1. AlN(0001) surface with three F atoms per four surface Al atoms, surface F atom (bonded to Al, and to Al of the adsorbate; 0.1 Å below the adsorbate-free surface's top heavy atom) beside intact adsorbed AlMe3, coverage 1.00 per nm²: r2SCAN ΔSCF on r2SCAN+rVV10 geometries (remark: its lab check passed, but had no case like this; the slab has an unscreened polarization field; the slab's own field lowers the top's lines by roughly 0.55 eV against the substrate's; a bond of the surface opens) core-level F 1s binding energy (from the vacuum level of the adsorbate-free surface, calibrated to one measured line) 693.34 eV
2. bare (0001)-oriented slab of hexagonal La₂O₃, F atom (bonded to Mo, and to 2 La of the surface; one of 2 alike) of intact adsorbed MoF6, coverage 0.83 per nm²: PBEsol ΔSCF on r2SCAN+rVV10 geometries (remark: its lab check passed, but had no case like this; partly dissociated, with a bond stretched by over 18%; at best metastable, as a reacted form is lower; a bond of the surface opens; a little less sure, as it converged slowly) core-level F 1s binding energy (from the vacuum level of the adsorbate-free surface, calibrated to one measured line) 689.07 eV
3. simulation model 2 of a non-crystalline SiO₂ layer over non-crystalline InGaZnO₄, added F atom (bonded to 1 Si at 1.64 Å and 1 In at 2.30 Å with an angle of 130°; 0.5 Å into the amorphous SiO2 from the interface) at an O vacancy with added F (charge +1; 0.5 Å into the amorphous SiO2 from the interface) in a stack: PBEsol ΔSCF on HSE06 geometries (remark: atoms' shifts narrowly missed their lab check; one small model of the interface; includes a wider rearrangement of the stack) core-level F 1s binding energy (from the valence band maximum of amorphous InGaZnO4, calibrated to one measured line) 686.19 eV
4. fluorinated monoclinic HfO₂(001) with 7.6 × 10¹⁴ bridging F atoms/cm², F atom (in F3Si; bonded to Si, and to Hf of the surface) of reacted SiF4 (split into F3Si (on Hf and O) and F (on Hf)), coverage 0.95 per nm²: HSE06 ΔSCF on r2SCAN+rVV10 geometries (remark: its lab check passed, but had no case like this; one of several forms of this termination; the surface is metastable, as it has a lower form; other products may be lower) core-level F 1s binding energy (from the vacuum level of the adsorbate-free surface, calibrated to one measured line) 693.74 eV